{"formula": "ordered W₀.₅Mo₀.₅O₃", "sg": "C2/m", "xc": "DFT-PBEsol", "remark": "doubtful: it includes the strain energy of another functional's geometry", "energy relative to the Cmm2 (form 1) structure [meV/atom]": 60.38}